Compound	Case	Functional	Remark	Result
isolated system of one neutral chlorine atom and one neutral nickel atom	lowest potential curve found, separated-atom asymptote set to zero	scalar-relativistic r2SCAN	not checked against measurements	interaction energy ΔE$_{int}$ at 1.1 Å 34.76 eV; interaction energy ΔE$_{int}$ at 1.2 Å 20.69 eV; interaction energy ΔE$_{int}$ at 1.3 Å 11.47 eV; interaction energy ΔE$_{int}$ at 1.4 Å 5.422 eV; interaction energy ΔE$_{int}$ at 1.5 Å 1.522 eV; interaction energy ΔE$_{int}$ at 1.6 Å -0.930 eV
an isolated pair of neutral H and Sc atoms	lowest electronic state found, relative to the separate atoms	scalar-relativistic CCSD(T)	not checked against measurements	interaction energy ΔE$_{int}$ at 0.05 Å 4310.2 eV; interaction energy ΔE$_{int}$ at 0.07 Å 2755.3 eV; interaction energy ΔE$_{int}$ at 0.1 Å 1647.2 eV; interaction energy ΔE$_{int}$ at 0.125 Å 1168.1 eV; interaction energy ΔE$_{int}$ at 0.15 Å 873.2 eV; interaction energy ΔE$_{int}$ at 0.2 Å 540.8 eV
isolated system of one neutral nitrogen atom and one neutral thallium atom	lowest potential curve found, separated-atom asymptote set to zero	scalar-relativistic r2SCAN	not checked against measurements; lacks spin-orbit coupling, which matters here	interaction energy ΔE$_{int}$ at 1.4 Å 7.863 eV; interaction energy ΔE$_{int}$ at 1.5 Å 4.156 eV; interaction energy ΔE$_{int}$ at 1.6 Å 2.001 eV; interaction energy ΔE$_{int}$ at 1.8 Å -0.496 eV; interaction energy ΔE$_{int}$ at 2 Å -1.367 eV
an isolated pair of neutral N and Ag atoms	lowest electronic state found, relative to the separate atoms	scalar-relativistic LDA	not checked against measurements	interaction energy ΔE$_{int}$ at 1.6 Å -0.816 eV; interaction energy ΔE$_{int}$ at 1.8 Å -2.015 eV; interaction energy ΔE$_{int}$ at 2 Å -2.127 eV
isolated system of one neutral oxygen atom and one neutral iodine atom	lowest potential curve found, separated-atom asymptote set to zero	scalar-relativistic MP2	not checked against measurements	interaction energy ΔE$_{int}$ at 1.8 Å -2.188 eV
isolated system of one neutral magnesium atom and one neutral manganese atom	lowest potential curve found, separated-atom asymptote set to zero	scalar-relativistic MP2	not checked against measurements; less sure, as one determinant describes the pair poorly	interaction energy ΔE$_{int}$ at 1.8 Å 4.834 eV; interaction energy ΔE$_{int}$ at 2 Å 2.881 eV; interaction energy ΔE$_{int}$ at 2.2 Å 2.207 eV; interaction energy ΔE$_{int}$ at 2.4 Å 1.434 eV
isolated system of one neutral lead atom and one neutral bismuth atom	lowest potential curve found, separated-atom asymptote set to zero	scalar-relativistic CCSD(T)	not checked against measurements; lacks spin-orbit coupling, which matters here	interaction energy ΔE$_{int}$ at 2 Å 4.721 eV; interaction energy ΔE$_{int}$ at 2.2 Å 0.598 eV; interaction energy ΔE$_{int}$ at 2.4 Å -1.144 eV; interaction energy ΔE$_{int}$ at 2.6 Å -1.792 eV
an isolated pair of neutral As and Sn atoms	lowest electronic state found, relative to the separate atoms	scalar-relativistic Hartree-Fock	not checked against measurements	interaction energy ΔE$_{int}$ at 0.3 Å 9955.0 eV; interaction energy ΔE$_{int}$ at 0.35 Å 6723.4 eV; interaction energy ΔE$_{int}$ at 0.4 Å 4761.4 eV; interaction energy ΔE$_{int}$ at 0.45 Å 3359.0 eV; interaction energy ΔE$_{int}$ at 0.5 Å 2405.6 eV; interaction energy ΔE$_{int}$ at 0.6 Å 1342.4 eV
an isolated pair of neutral Li and As atoms	lowest electronic state found, relative to the separate atoms	scalar-relativistic ωB97M-V	not checked against measurements	interaction energy ΔE$_{int}$ at 0.35 Å 574.0 eV; interaction energy ΔE$_{int}$ at 0.4 Å 419.4 eV; interaction energy ΔE$_{int}$ at 0.45 Å 314.0 eV; interaction energy ΔE$_{int}$ at 0.5 Å 237.2 eV; interaction energy ΔE$_{int}$ at 0.6 Å 136.7 eV; interaction energy ΔE$_{int}$ at 0.7 Å 80.81 eV
an isolated pair of neutral Na and Sc atoms	lowest electronic state found, relative to the separate atoms	scalar-relativistic CCSD(T)	not checked against measurements	interaction energy ΔE$_{int}$ at 0.125 Å 11457.4 eV; interaction energy ΔE$_{int}$ at 0.15 Å 8354.4 eV; interaction energy ΔE$_{int}$ at 0.2 Å 4812.3 eV; interaction energy ΔE$_{int}$ at 0.25 Å 3009.4 eV; interaction energy ΔE$_{int}$ at 0.3 Å 2023.3 eV; interaction energy ΔE$_{int}$ at 0.35 Å 1444.2 eV
an isolated pair of neutral C and Ba atoms	lowest electronic state found, relative to the separate atoms	scalar-relativistic ωB97M-V	not checked against measurements	interaction energy ΔE$_{int}$ at 0.45 Å 941.9 eV; interaction energy ΔE$_{int}$ at 0.5 Å 699.9 eV; interaction energy ΔE$_{int}$ at 0.6 Å 402.7 eV; interaction energy ΔE$_{int}$ at 0.7 Å 245.7 eV; interaction energy ΔE$_{int}$ at 0.8 Å 156.2 eV; interaction energy ΔE$_{int}$ at 0.9 Å 100.2 eV
an isolated pair of neutral P and Pt atoms	lowest electronic state found, relative to the separate atoms	scalar-relativistic Hartree-Fock	not checked against measurements	interaction energy ΔE$_{int}$ at 0.25 Å 10820.5 eV; interaction energy ΔE$_{int}$ at 0.3 Å 6919.6 eV; interaction energy ΔE$_{int}$ at 0.35 Å 4650.6 eV; interaction energy ΔE$_{int}$ at 0.4 Å 3232.7 eV; interaction energy ΔE$_{int}$ at 0.45 Å 2291.8 eV; interaction energy ΔE$_{int}$ at 0.5 Å 1654.9 eV
an isolated pair of neutral Si and I atoms	lowest electronic state found, relative to the separate atoms	scalar-relativistic PBE0	not checked against measurements	interaction energy ΔE$_{int}$ at 0.6 Å 824.0 eV; interaction energy ΔE$_{int}$ at 0.7 Å 502.3 eV; interaction energy ΔE$_{int}$ at 0.8 Å 310.3 eV; interaction energy ΔE$_{int}$ at 0.9 Å 199.1 eV; interaction energy ΔE$_{int}$ at 1 Å 132.9 eV; interaction energy ΔE$_{int}$ at 1.1 Å 91.11 eV
isolated system of one neutral helium atom and one neutral magnesium atom	lowest potential curve found, separated-atom asymptote set to zero	scalar-relativistic MP2	not checked against measurements	interaction energy ΔE$_{int}$ at 3.25 Å 0.044 eV
an isolated pair of neutral C and Pb atoms	lowest electronic state found, relative to the separate atoms	scalar-relativistic ωB97M-V	not checked against measurements; lacks spin-orbit coupling, which matters here	interaction energy ΔE$_{int}$ at 0.8 Å 158.5 eV; interaction energy ΔE$_{int}$ at 0.9 Å 97.35 eV; interaction energy ΔE$_{int}$ at 1 Å 60.53 eV; interaction energy ΔE$_{int}$ at 1.1 Å 37.56 eV; interaction energy ΔE$_{int}$ at 1.2 Å 22.89 eV; interaction energy ΔE$_{int}$ at 1.3 Å 13.43 eV
an isolated pair of neutral Fe and Rb atoms	lowest electronic state found, relative to the separate atoms	scalar-relativistic Hartree-Fock	not checked against measurements	interaction energy ΔE$_{int}$ at 1.2 Å 52.83 eV; interaction energy ΔE$_{int}$ at 1.3 Å 37.07 eV; interaction energy ΔE$_{int}$ at 1.4 Å 26.19 eV; interaction energy ΔE$_{int}$ at 1.5 Å 18.91 eV; interaction energy ΔE$_{int}$ at 1.6 Å 13.90 eV; interaction energy ΔE$_{int}$ at 1.8 Å 8.117 eV
isolated system of one neutral calcium atom and one neutral rhenium atom	lowest potential curve found, separated-atom asymptote set to zero	scalar-relativistic CCSD(T)	not checked against measurements	interaction energy ΔE$_{int}$ at 0.7 Å 637.9 eV; interaction energy ΔE$_{int}$ at 0.8 Å 378.4 eV; interaction energy ΔE$_{int}$ at 0.9 Å 229.7 eV
isolated system of one neutral zirconium atom and one neutral rhenium atom	lowest potential curve found, separated-atom asymptote set to zero	scalar-relativistic LDA	not checked against measurements	interaction energy ΔE$_{int}$ at 0.8 Å 606.3 eV; interaction energy ΔE$_{int}$ at 0.9 Å 360.1 eV; interaction energy ΔE$_{int}$ at 1 Å 214.4 eV
isolated system of one neutral copper atom and one neutral mercury atom	lowest potential curve found, separated-atom asymptote set to zero	scalar-relativistic Hartree-Fock	not checked against measurements	interaction energy ΔE$_{int}$ at 0.8 Å 482.3 eV; interaction energy ΔE$_{int}$ at 0.9 Å 297.1 eV; interaction energy ΔE$_{int}$ at 1 Å 188.3 eV; interaction energy ΔE$_{int}$ at 1.1 Å 122.1 eV; interaction energy ΔE$_{int}$ at 1.2 Å 80.36 eV; interaction energy ΔE$_{int}$ at 1.3 Å 52.20 eV
isolated system of one neutral sulfur atom and one neutral chromium atom	lowest potential curve found, separated-atom asymptote set to zero	scalar-relativistic LDA	not checked against measurements	interaction energy ΔE$_{int}$ at 0.2 Å 7399.9 eV; interaction energy ΔE$_{int}$ at 0.25 Å 4737.1 eV; interaction energy ΔE$_{int}$ at 0.3 Å 3110.0 eV; interaction energy ΔE$_{int}$ at 0.35 Å 2111.7 eV; interaction energy ΔE$_{int}$ at 0.4 Å 1488.6 eV; interaction energy ΔE$_{int}$ at 0.45 Å 1075.7 eV
an isolated pair of neutral Be and Zr atoms	lowest electronic state found, relative to the separate atoms	scalar-relativistic CCSD(T)	not checked against measurements	interaction energy ΔE$_{int}$ at 0.1 Å 10964.0 eV; interaction energy ΔE$_{int}$ at 0.125 Å 7564.6 eV; interaction energy ΔE$_{int}$ at 0.15 Å 5465.0 eV; interaction energy ΔE$_{int}$ at 0.2 Å 3174.5 eV; interaction energy ΔE$_{int}$ at 0.25 Å 2057.2 eV; interaction energy ΔE$_{int}$ at 0.3 Å 1418.9 eV
isolated system of one neutral chlorine atom and one neutral titanium atom	lowest potential curve found, separated-atom asymptote set to zero	scalar-relativistic LDA	not checked against measurements	interaction energy ΔE$_{int}$ at 1.1 Å 45.39 eV; interaction energy ΔE$_{int}$ at 1.2 Å 28.84 eV; interaction energy ΔE$_{int}$ at 1.3 Å 17.11 eV; interaction energy ΔE$_{int}$ at 1.4 Å 9.170 eV; interaction energy ΔE$_{int}$ at 1.5 Å 3.760 eV; interaction energy ΔE$_{int}$ at 1.6 Å 0.122 eV
isolated system of one neutral bromine atom and one neutral tungsten atom	lowest potential curve found, separated-atom asymptote set to zero	scalar-relativistic PBE0	not checked against measurements	interaction energy ΔE$_{int}$ at 0.35 Å 8838.7 eV; interaction energy ΔE$_{int}$ at 0.4 Å 6036.1 eV; interaction energy ΔE$_{int}$ at 0.45 Å 4256.4 eV; interaction energy ΔE$_{int}$ at 0.5 Å 3053.1 eV; interaction energy ΔE$_{int}$ at 0.6 Å 1596.3 eV; interaction energy ΔE$_{int}$ at 0.7 Å 890.5 eV
isolated system of one neutral strontium atom and one neutral platinum atom	lowest potential curve found, separated-atom asymptote set to zero	scalar-relativistic PBE0	not checked against measurements; lacks spin-orbit coupling, which matters here	interaction energy ΔE$_{int}$ at 1.8 Å 2.059 eV; interaction energy ΔE$_{int}$ at 2 Å -1.713 eV; interaction energy ΔE$_{int}$ at 2.2 Å -3.099 eV
isolated system of one neutral silver atom and one neutral osmium atom	lowest potential curve found, separated-atom asymptote set to zero	scalar-relativistic Hartree-Fock	not checked against measurements; lacks spin-orbit coupling, which matters here	interaction energy ΔE$_{int}$ at 1.1 Å 165.1 eV; interaction energy ΔE$_{int}$ at 1.2 Å 106.5 eV; interaction energy ΔE$_{int}$ at 1.3 Å 70.26 eV; interaction energy ΔE$_{int}$ at 1.4 Å 47.02 eV; interaction energy ΔE$_{int}$ at 1.5 Å 31.84 eV; interaction energy ΔE$_{int}$ at 1.6 Å 21.96 eV
an isolated pair of neutral K and Pb atoms	lowest electronic state found, relative to the separate atoms	scalar-relativistic CCSD(T)	not checked against measurements; lacks spin-orbit coupling, which matters here	interaction energy ΔE$_{int}$ at 1 Å 190.8 eV; interaction energy ΔE$_{int}$ at 1.1 Å 129.5 eV; interaction energy ΔE$_{int}$ at 1.2 Å 89.30 eV; interaction energy ΔE$_{int}$ at 1.3 Å 62.20 eV; interaction energy ΔE$_{int}$ at 1.4 Å 43.58 eV; interaction energy ΔE$_{int}$ at 1.5 Å 30.68 eV
isolated system of one neutral carbon atom and one neutral scandium atom	lowest potential curve found, separated-atom asymptote set to zero	scalar-relativistic PBE0	not checked against measurements	interaction energy ΔE$_{int}$ at 1.4 Å -0.982 eV; interaction energy ΔE$_{int}$ at 1.5 Å -2.221 eV
an isolated pair of neutral Na and Hg atoms	lowest electronic state found, relative to the separate atoms	scalar-relativistic Hartree-Fock	not checked against measurements	interaction energy ΔE$_{int}$ at 1.2 Å 51.10 eV; interaction energy ΔE$_{int}$ at 1.3 Å 34.20 eV; interaction energy ΔE$_{int}$ at 1.4 Å 23.26 eV; interaction energy ΔE$_{int}$ at 1.5 Å 16.13 eV; interaction energy ΔE$_{int}$ at 1.6 Å 11.38 eV; interaction energy ΔE$_{int}$ at 1.8 Å 5.928 eV
isolated system of one neutral cadmium atom and one neutral tellurium atom	lowest potential curve found, separated-atom asymptote set to zero	scalar-relativistic MP2	not checked against measurements	interaction energy ΔE$_{int}$ at 2.6 Å -0.653 eV
isolated system of one neutral sodium atom and one neutral tin atom	lowest potential curve found, separated-atom asymptote set to zero	scalar-relativistic MP2	not checked against measurements	interaction energy ΔE$_{int}$ at 1.2 Å 40.15 eV; interaction energy ΔE$_{int}$ at 1.3 Å 26.63 eV; interaction energy ΔE$_{int}$ at 1.4 Å 18.06 eV; interaction energy ΔE$_{int}$ at 1.5 Å 12.45 eV; interaction energy ΔE$_{int}$ at 1.6 Å 8.638 eV; interaction energy ΔE$_{int}$ at 1.8 Å 3.986 eV
an isolated pair of neutral Cl and Ga atoms	lowest electronic state found, relative to the separate atoms	scalar-relativistic LDA	not checked against measurements	interaction energy ΔE$_{int}$ at 1.8 Å -3.940 eV; interaction energy ΔE$_{int}$ at 2 Å -5.281 eV
an isolated pair of neutral Pd and Ta atoms	lowest electronic state found, relative to the separate atoms	scalar-relativistic Hartree-Fock	not checked against measurements; lacks spin-orbit coupling, which matters here	interaction energy ΔE$_{int}$ at 1.8 Å 4.568 eV; interaction energy ΔE$_{int}$ at 2 Å 1.550 eV; interaction energy ΔE$_{int}$ at 2.2 Å 0.094 eV